Calculated properties

[HISS] O vacancy with added H near the amorphous La₂O₃/amorphous SiO₂ interface, 6.0 Å into the a-SiO₂ from interface 1 (remark: one site in one model; includes a wider rearrangement of the stack; the same calculation in HSE06 missed its lab check): transition level above valence band of amorphous La2O3 (+1/0) = 3.08 eV, transition level above valence band of amorphous La2O3 (0/-1) = 4.05 eV